Calculated properties

crystal  symmetry  system  functional  G0W0 hole effective mass along the lightest direction [m₀]  G0W0 hole effective mass along the heaviest direction [m₀]  assured DOS mass md* for holes from G₀W₀ [m₀]  G₀W₀ valence-band complexity factor  assured G₀W₀ valence-band complexity factor
chalcopyrite ZnSiSb2  -  start: r²SCAN, carriers: holes  G0W0 from r2SCAN  0.25  0.31  0.29  1.0  1.0
RuOsP8  P-31c  start: r²SCAN, carriers: holes  G0W0 from r2SCAN  0.44  1.59  3.14  7.0  7.0